{"compound": "SrPt₆Ga₄", "space_group": "P6̄m2", "method": "rev-vdW-DF2", "DOS within ~0.4 eV of EF [states/eV per atom]": 0.366}
{"compound": "MnFeCo₂Ni₄", "space_group": "P4̄m2", "system": "Pd replacing Ni (next to 4 Co, 2 Fe, 2 Mn and 4 Ni), site fraction 1/16", "method": "r2SCAN meta-GGA", "DOS within ~0.4 eV of EF [states/eV per atom]": 0.661, "spin polarization P close to the Fermi level [%]": -52.86, "total spin magnetic moment of the cell [Bohr magnetons]": 50.5, "largest local magnetic moment (spin contribution) [Bohr magnetons]": 3.604}
{"compound": "YScAgIn", "space_group": "F4̄3m", "system": "neutral Ag-on-In antisite, 32 atoms per supercell", "method": "HSEsol", "DOS within ~0.4 eV of EF [states/eV per atom]": 0.525}
{"compound": "Y₂Pd₄ZnSi₃", "space_group": "P4̄m2", "system": "Au replacing Zn, site fraction 1/4", "method": "r²SCAN+SOC", "DOS within ~0.4 eV of EF [states/eV per atom]": 0.515}
{"compound": "V₅RuGe₂", "space_group": "P4̄m2", "system": "Pd replacing Ru, site fraction 1/4", "method": "vdW-DF-cx", "DOS within ~0.4 eV of EF [states/eV per atom]": 0.687}
{"compound": "ordered MnGa₀.₂₅Al₀.₇₅", "space_group": "Pmmm", "system": "neutral Mn-site vacancy (next to 8 Al and 4 Mn), 32 atoms per supercell", "method": "GGA-PBEsol", "DOS within ~0.4 eV of EF [states/eV per atom]": 0.602, "spin polarization P close to the Fermi level [%]": -33.94, "total spin magnetic moment of the cell [Bohr magnetons]": 34.18, "largest local magnetic moment (spin contribution) [Bohr magnetons]": 2.399}
{"compound": "Mg2VO4", "space_group": "Fd-3m", "system": "In substituting for Mg, 1 in 8", "method": "r2SCAN meta-GGA", "DOS within ~0.4 eV of EF [states/eV per atom]": 0.289, "spin polarization P close to the Fermi level [%]": 100, "total spin magnetic moment of the cell [Bohr magnetons]": 5, "largest local magnetic moment (spin contribution) [Bohr magnetons]": 1.317}
{"compound": "Sr₂MgRh₄As₃", "space_group": "C222", "system": "Ag replacing Rh (site 2 of 3), site fraction 1/12", "method": "GGA-PBEsol", "DOS within ~0.4 eV of EF [states/eV per atom]": 0.573}